DFT results

formula & symmetry & system & functional & result \\
\hline
A15 Nb3Au & - & La_Nb, 16.7% La doping & r2SCAN & DOS near E_F (about ±0.4 eV) 0.903 states/eV per atom \\
orthorhombic Cs2AuAs & Cmcm & Vac_Cs^{0}, 32-atom cell, chemical potentials of the pure elements & PBEsol & ΔE_f 1.1 eV \\
monoclinic Pt5Al & C2/m & (1 1 0) facet, slab thickness = 10.9 Å & HSE06 & work function Φ 5.2 eV \\
tetragonal LaIr4B4 & P4_2/n & - & HSE06 & DOS near E_F (about ±0.4 eV) 0.230 states/eV per atom \\